According to PBEsol, a (001)-oriented surface of potassium hexabromoosmate (K2OsBr6) (space group C2/m) (11.9 Å thick) has a surface energy per unit area of 0.1 J m⁻².
According to r2SCAN, the (11-20) surface of TaMo2C (space group P63/mmc) (6.0 Å film) has a surface energy per unit area of 2.9 J m⁻².